DFT results

[MS1] ordered PbSnTe₁.₅S₀.₅ in P4/mmm, #123 (remark: doubtful: the cell and its end members may not have kept one structure): energy of mixing ΔE_mix (reference states: PbSnS₂ and PbSnTe₂, both in space group P4/mmm) = 60.09 meV atom⁻¹